ordered In0.5Al0.5S (I4/mcm, no. 140) | DFT (PBEsol) | formation energy: -0.8 eV/atom
sodium platinum fluoride Na2PtF6 (Fm-3m, no. 225) | DFT (r2SCAN) | formation energy: -2.2 eV/atom
Al2In2N3As (R3m, no. 160) | DFT (PBEsol) | formation energy: -0.5 eV/atom
silver vanadium selenide Ag3VSe4 (P-43m, no. 215) | optB88-vdW | formation energy: -0.3 eV/atom
Mn3W3Si2 (R32) | DFT (PBEsol) | formation energy: -0.2 eV/atom
Mg-Pt-Cu-Tl compound MgPtCuTl (F-43m, no. 216) | DFT (r2SCAN) | formation energy: -0.2 eV/atom
Ta2PtS4Se2 (C2/m, no. 12) | DFT-LDA (remark: doubtful: it includes the strain energy of another functional's geometry) | formation energy: -0.9 eV/atom
Sc4Se5S (Fdd2) | PET-MAD-S 1.6 (machine-learned potential) | formation energy: -2.0 eV/atom
ZnCoI3Br (P1, no. 1) | r2SCAN+D3(BJ) | formation energy: -0.8 eV/atom
Cd3ZnC4N8 (R-3m, no. 166) | AM05 (remark: doubtful: it includes the strain energy of another functional's geometry) | formation energy: 0.1 eV/atom
zirconium tantalum carbide ZrTa2C (Cmmm, no. 65) | vdW-DF-cx | formation energy: -0.5 eV/atom
ordered PbSi1.5Ge1.5 (Cm, no. 8) | DFT-LDA (remark: doubtful: it includes the strain energy of another functional's geometry) | formation energy: 0.2 eV/atom
Mg-Pt-Co-Ni compound Mg3Pt6CoNi2 (C2/m, no. 12) | DFT (r2SCAN) | formation energy: -0.5 eV/atom
Ta-W-Mo compound Ta2W2Mo (C2/m, no. 12) | DFT (r2SCAN) | formation energy: -0.1 eV/atom
Ca2N2S (C2/c) | SevenNet-l3i5 (machine-learned potential) | formation energy: -1.2 eV/atom
Al2NP (Pmn21, no. 31) | PET-MAD-S 1.6 (machine-learned potential) | formation energy: -0.9 eV/atom